With r2SCAN molecular dynamics, we obtain for the recoil ejection of Hf from the surface of bare non-crystalline HfO2 (kick along the outward normal to the Hf atom, which has 5 Hf-O bonds to the surface and lies 1.85 Å below the highest atom, 1.19 nm² cell at 0 K, one trajectory after a recoil of 19.41 eV, the departing fragment being the kicked atoms with any ligands that hung on them, less any that have broken away) (remark: may be off, as the trajectory didn't conserve energy well; a learned potential made the glass) a greatest force pulling the departing fragment back of 7.94 eV/Å and a rise of the departing fragment at the greatest force of 1.39 Å.
With r2SCAN molecular dynamics, we obtain for the recoil ejection of Br from the surface of Br/Al(111) at a coverage of 4.8 atoms/nm² (kick along the outward normal to the Br atom, which has 1 Br-Al bond to the surface and is outermost, 0.83 nm² cell at 0 K, one trajectory after a recoil of 3.912 eV, the departing fragment being the kicked atoms with any ligands that hung on them, less any that have broken away) a greatest force pulling the departing fragment back of 1.76 eV/Å and a rise of the departing fragment at the greatest force of 1.31 Å.
Calculations on the recoil ejection of WH from the surface of initially bare W(110), then modified (added H: 21.2 per nm²) (kick along the outward normal to the group WH as a whole with ligands that it shared with its neighbours, which has 10 W-W, 3 W-H and 1 H-W bonds to the surface and whose W lies 1.21 Å below the highest atom, 0.85 nm² cell at 0 K, one trajectory after a recoil of 10.95 eV, the departing fragment being the kicked atoms with any ligands that hung on them, less any that have broken away) with r2SCAN molecular dynamics yield a greatest force pulling the departing fragment back of 3.84 eV/Å and a rise of the departing fragment at the greatest force of 2.31 Å.